Calculated properties

compound; functional; minimum W–W separation [Å]
Σ31 (7-32)[11-2] symmetric tilt grain boundary in bcc W; r²SCAN; 2.48